Calculated properties

According to PBEsol, Cr2AlNbS6 in R3 has a net magnetic moment of 0.40 μB per atom.
According to PBE, CoRhAl2 in P4/mmm has a longitudinal speed of sound in a polycrystal of 6.793 km/s, a transverse speed of sound in a polycrystal of 3.881 km/s and an elastic Debye temperature of 551.7 K.
According to vdW-DF-cx, TaWMoAs3 in P-6m2 (fixed TaWMoP3 cell) has a calculated band gap of 0.00 eV.
At the PBE level, MoTeC2Se2 in P2/m shows a volume of 22.4 Å³ per atom.